First-principles data

- NiSi (Pmmn), (001) surface, 4.7 Å film: RPBE surface energy γ 1.6 J/m2
- PtTe (P63/mmc), (10-10) surface, 7.3 Å film: DFT (r2SCAN) density of electronic states g(E) within roughly 0.2 eV on either side of the Fermi level 0.485 states/eV per atom
- NiPdGeSi (Pm): DFT-PBE (remark: doubtful: it includes the strain energy of another functional's geometry) energy relative to the composition-weighted average of Ni2GeSi and Pd2GeSi in their Pmc21 forms 40.21 meV per atom
- ScNbO4 (I-4m2): DFT-PBEsol length of lattice vector a 3.925 Å, c-axis length 10.16 Å, density 4.283 g/cm^3, average nearest-neighbour interatomic distance 1.986 Å, average distance from Nb to its 6 nearest neighbors 1.981 Å
- BiSbS3 (Cm): HSE06@PBE calculated VBM–CBM gap 1.2 eV
- LiBiO3 (11-20) (R-3c), 5.4 Å thick layer: DFT-PBEsol EA 6.5 eV
- GaBAl6N8 (Cm): DFT-PBE electron effective mass m* 0.31 m₀
- Li2AgGe (110) (Fm-3m), 8.7 Å thick layer: DFT (r2SCAN) workfunction 3.4 eV
- Hf3TiAl2C2 (P3m1), Zr substituting for Ti, 1 in 4: DFT-PBEsol density of electronic states g(E) within roughly 0.4 eV on either side of the Fermi level 0.344 states/eV per atom
- Cu2NiSn (001) (Cmcm), 8.6 Å thick layer: DFT-PBE workfunction 4.6 eV
- CdHgZnTe3 (P1), Sb atom occupying a Te lattice site (site 1 of 6), 1 out of 18: DFT-PBEsol length of lattice vector a 7.748 Å, length of lattice vector b 7.747 Å, c-axis length 7.781 Å, average distance from the dopant site to its 4 nearest neighbors 2.648 Å, change in cell volume per atom -0.322 %
- CaMnCoP2 (I-4m2): DFT-PBEsol density of electronic states g(E) within roughly 0.4 eV on either side of the Fermi level 0.524 states/eV per atom